DFT results

compound, symmetry, case, functional, remark, result, measured
PtAgCu2Al6, P3m1, -, DFT (r2SCAN), -, mass density 6.248 g cm⁻³; mean nearest-neighbor separation 2.480 angstrom; unit cell dimension a 4.219 angstrom; c lattice constant 10.21 angstrom; avg. NN distance at the Pt site (11 neighbors) 2.693 angstrom, -
cubic Fe₇Ge, #225, -, DFT (r2SCAN), -, mass density 7.903 g cm⁻³; mean nearest-neighbor separation 2.582 angstrom; unit cell dimension a 7.304 angstrom; avg. NN distance at the Fe site (12 neighbors) 2.582 angstrom, -
cubic Co₃Si, #225, -, DFT-PBEsol, -, mass density 8.072 g cm⁻³; mean nearest-neighbor separation 2.392 angstrom; unit cell dimension a 5.524 angstrom; avg. NN distance at the Co site (8 neighbors) 2.392 angstrom, -
Cs5KSb2, P-6m2, -, DFT (r2SCAN), -, mass density 3.653 g cm⁻³; mean nearest-neighbor separation 3.836 angstrom; unit cell dimension a 6.469 angstrom; c lattice constant 11.88 angstrom; avg. NN distance at the Sb site (11 neighbors) 4.043 angstrom, -
rhombohedral WTi₃S₄Se₄, #160, -, DFT (r2SCAN), -, mass density 5.156 g cm⁻³; mean nearest-neighbor separation 2.461 angstrom; unit cell dimension a 7.147 angstrom; c lattice constant 16.85 angstrom; avg. NN distance at the Ti site (6 neighbors) 2.495 angstrom, -
monoclinic Co₂NiCu₂Al₅, #8, -, DFT (r2SCAN), -, mass density 5.608 g cm⁻³; mean nearest-neighbor separation 2.404 angstrom; unit cell dimension a 11.69 angstrom; lattice constant b 4.007 angstrom; c lattice constant 6.645 angstrom; lattice parameter β (conventional cell) 123.4 °, -
LaCdAg3Si2, Amm2, -, DFT-PBEsol, -, mass density 7.917 g cm⁻³; mean nearest-neighbor separation 2.611 angstrom; unit cell dimension a 4.245 angstrom; lattice constant b 4.215 angstrom; c lattice constant 14.79 angstrom; avg. NN distance at the Cd site (2 neighbors) 2.704 angstrom, -
rhombohedral VHg, #166, -, DFT-PBEsol, not the ground state, mass density 12.37 g cm⁻³; mean nearest-neighbor separation 2.866 angstrom; unit cell dimension a 2.893 angstrom; c lattice constant 13.97 angstrom; shortest Hg–X distance (X any atom) 2.866 angstrom, -
MgHg3Se4, R3m, -, DFT (r2SCAN), -, mass density 6.792 g cm⁻³; mean nearest-neighbor separation 2.641 angstrom; unit cell dimension a 4.343 angstrom; c lattice constant 42.30 angstrom; avg. NN distance at the Se site (4 neighbors) 2.655 angstrom, -
Ce2SeH4, R-3m, -, DFT-PBEsol, -, mass density 6.398 g cm⁻³; mean nearest-neighbor separation 2.374 angstrom; unit cell dimension a 3.875 angstrom; c lattice constant 21.75 angstrom; avg. NN distance at the Ce site (7 neighbors) 2.343 angstrom, -
tetragonal RbKBi₂P₂O, #107, -, DFT (r2SCAN), -, mass density 5.340 g cm⁻³; mean nearest-neighbor separation 2.742 angstrom; unit cell dimension a 4.813 angstrom; c lattice constant 16.66 angstrom; avg. NN distance at the Bi site (2 neighbors) 2.407 angstrom, -
orthorhombic ordered Ba₀.₅Ca₀.₅Cu₂O₃, #25, -, DFT (r2SCAN), -, mass density 5.351 g cm⁻³; mean nearest-neighbor separation 1.979 angstrom; unit cell dimension a 4.027 angstrom; lattice constant b 10.77 angstrom; c lattice constant 3.775 angstrom; avg. NN distance at the Ba site (8 neighbors) 2.766 angstrom, -
Y2MnCo3, R-3m, -, DFT-PBEsol, -, mass density 7.691 g cm⁻³; mean nearest-neighbor separation 2.580 angstrom; unit cell dimension a 5.110 angstrom; c lattice constant 11.73 angstrom; avg. NN distance at the Mn site (6 neighbors) 2.449 angstrom, -
orthorhombic CoPdSi₂, #26, -, DFT (r2SCAN), -, mass density 7.061 g cm⁻³; mean nearest-neighbor separation 2.299 angstrom; unit cell dimension a 3.246 angstrom; lattice constant b 6.019 angstrom; c lattice constant 5.333 angstrom; avg. NN distance at the Co site (10 neighbors) 2.503 angstrom, -
cubic TiCoPtAl, #216, -2.4% [001] uniaxial strain, DFT-PBEsol, -, mass density 10.05 g cm⁻³; mean nearest-neighbor separation 2.604 angstrom; shortest center-to-vertex distance in the Ti coordination polyhedron 2.604 angstrom; largest Ti–ligand distance in the first coordination shell 2.604 angstrom; mean lateral strain ε_lat 1.097 %, -
tetragonal WN, #109, -, DFT (r2SCAN), -, mass density 16.15 g cm⁻³; mean nearest-neighbor separation 2.163 angstrom; unit cell dimension a 2.877 angstrom; c lattice constant 9.829 angstrom; avg. NN distance at the N site (6 neighbors) 2.190 angstrom, "WN (hexagonal, P-6m2): density 15940 kg/m³"
tetragonal La₂Ir₃CuGa₄, #115, -, DFT (r2SCAN), -, mass density 10.55 g cm⁻³; mean nearest-neighbor separation 2.657 angstrom; unit cell dimension a 4.245 angstrom; c lattice constant 10.46 angstrom; mean first-shell distance ⟨R⟩ for the Ga site 2.517 angstrom, -
tetragonal Cs₂ZnGeSe₄, #125, -, hybrid DFT (HSE06), -, mass density 4.657 g cm⁻³; mean nearest-neighbor separation 2.664 angstrom; unit cell dimension a 8.670 angstrom; c lattice constant 6.828 angstrom; avg. NN distance at the Cs site (10 neighbors) 3.675 angstrom, -
rhombohedral Ba₂ZnWO₆, #166, -, hybrid DFT (HSE06), -, mass density 7.373 g cm⁻³; mean nearest-neighbor separation 2.107 angstrom; unit cell dimension a 5.820 angstrom; c lattice constant 28.56 angstrom; avg. NN distance at the W site (6 neighbors) 1.919 angstrom, -
orthorhombic KAu₂AsO₄, #23, -, DFT-PBEsol, -, mass density 6.973 g cm⁻³; mean nearest-neighbor separation 1.978 angstrom; unit cell dimension a 5.551 angstrom; lattice constant b 6.673 angstrom; c lattice constant 7.355 angstrom; avg. NN distance at the Au site (4 neighbors) 2.424 angstrom, -
cubic Cs₂NaIrCl₆, #225, -, hybrid DFT (HSE06), -, mass density 4.104 g cm⁻³; mean nearest-neighbor separation 2.674 angstrom; unit cell dimension a 10.39 angstrom; avg. NN distance at the Na site (6 neighbors) 2.833 angstrom, -
cubic InFeIr₂, #225, -, DFT-PBEsol, -, mass density 15.44 g cm⁻³; mean nearest-neighbor separation 2.686 angstrom; unit cell dimension a 6.204 angstrom; avg. NN distance at the In site (8 neighbors) 2.686 angstrom, -
trigonal Nb₃S₅Se, #156, -, r2SCAN+D3(BJ), -, mass density 4.827 g cm⁻³; mean nearest-neighbor separation 2.483 angstrom; unit cell dimension a 3.352 angstrom; c lattice constant 18.31 angstrom; avg. NN distance at the Nb site (6 neighbors) 2.492 angstrom, -
Sc5RhCu4, P4/mmm, -, DFT (r2SCAN), -, mass density 5.701 g cm⁻³; mean nearest-neighbor separation 2.797 angstrom; unit cell dimension a 3.226 angstrom; c lattice constant 16.29 angstrom; avg. NN distance at the Cu site (8 neighbors) 2.805 angstrom, -